DFT results

Compound & Space group & System & Theory & Remark & Result \\
\hline
rhombohedral Al$_{4}$SSb$_{4}$Zn & R3m & - & rev-vdW-DF2 & - & hole eff. mass (directional harmonic avg.) 0.185 m_0 \\
trigonal S$_{2}$Sc$_{3}$Te & P$\bar{3}$m1 & -0.75% biaxial strain in the (0001) plane & rev-vdW-DF2 & - & calculated band-gap energy 0.0 eV \\
ScZrTaO6 & P-31c & on the lattice of ScTiTaO6 & DFT-PBEsol & - & elastic-constant Debye temperature T$_{D}$ 551.2 K \\
orthorhombic Cu$_{3}$MoS$_{4}$ & Imm2 & - & DFT-HSE06 & - & magnetization M 0.1 μ_B/atom \\
trigonal Fe$_{2}$Ga$_{2}$O$_{5}$ & P$\bar{3}$m1 & spins ferromagnetic & PBEsol+SOC & - & magnetization M 0.9 μ_B/atom \\
monoclinic CHf$_{2}$N & C2/m & - & PET-OMAD-S (machine-learned potential) & - & cell volume per atom 12 Å^3/atom \\
Sr4SbNBr2 & P21/m & - & DFT-HSE06 & - & heat of formation -1.4 eV/atom \\
Ru2RhCo4Ni & P4/mmm & - & MACE-MPA-0 (machine-learned potential) & without LO-TO splitting & highest phonon wavenumber at q = 0 (without LO–TO splitting) 226 cm⁻¹ \\
Ge6SnSi3C6 & Pm & - & r²SCAN0 & - & calculated band-gap energy 1.6 eV \\
rhombohedral AgTi & R$\bar{3}$m & - & RPA@PBEsol & doubtful: it includes the strain energy of another functional's geometry & E − E(P4/mmm) 65.98 meV atom⁻¹ \\
hexagonal MnNiSi & P6$_{3}$/mmc & at 6 GPa & DFT-PBEsol & - & average DOS within approximately ±0.2 eV of the Fermi level 0.656 states/eV per atom; DOS spin polarization near E$_{F}$ -13.60 %; largest local magnetic moment (spin contribution) 2.146 μB; spin-orbit-induced magnetic anisotropy energy (positive for an easy axis) 0.006 meV atom⁻¹; K$_{u}$ 0.092 MJ/m³; orbital moment m$_{orb}$ of the most strongly magnetic element 0.013 μB \\
triclinic C$_{13}$H$_{6}$S$_{12}$ & P$\bar{1}$ & - & WC & - & conduction-band effective mass 3.07 m_0 \\